DFT results

amorphous SiO2 with 4.1 OH per nm², band of the rock of CH3 bonded to C (mixed with the C-C stretch of CH3 bonded to C; 2 modes per cell) at the reacting site before the step O-H* + O-Ru(EtCp)* → (O)2Ru* + EtCpH (earlier: Ru(EtCp)(dmpd) binds at O-H and loses dmpd as Hdmpd; dmpd = 2,4-dimethylpentadienyl), 1.5 nm² cell by r2SCAN+rVV10 (remark: not checked against measurements; one small patch, and a learned potential made the glass) -> infrared intensity (per cell, field normal to the surface) 1.5 km/mol